{"formula": "ordered Cs₃Au₂Br₀.₅Cl₀.₅", "sg": "I4/mmm", "xc": "DFT-LDA", "remark": "doubtful: it includes the strain energy of another functional's geometry", "E_mix (ref. Cs₃Au₂Br and Cs₃Au₂Cl, both P4/mmm) [meV/atom]": 2.437}